First-principles data

An O atom (neighbours Ga at 1.90 Å (which has 5 O), In at 2.09 Å (6 O), In at 2.10 Å (5 O); 2.55 Å from the defect) at an O vacancy (charge +2; the missing O was bonded to 2 In and 1 Zn; nearest metals Zn at 2.1 Å, In at 2.2 Å, In at 2.4 Å, Ga at 3.1 Å and Ga at 3.4 Å) in amorphous InGaZnO4 was studied in HSE06 on r2SCAN geometries (remark: such values missed their lab check; a learned potential made the glass), where its quadrupole coupling C_Q of ¹⁷O equals 4.58 MHz and its field-gradient asymmetry η equals 0.82.